DFT results

In experiments on GeTe (R3m), the density is 6.14 g/cm³ and the cohesive energy is 589 kJ/mol (heats of formation). Within r2SCAN+rVV10, GeTe in R-3m, No. 166 is found to have a density of 5.84 g/cm³, a cohesive energy of 3.35 eV/atom and a states at Fermi level of 0.034 per eV per atom.
a GeSiC2(010) slab in Pmc2_1, No. 26 was studied in r²SCAN, where its surface energy equals 2.21 J/m².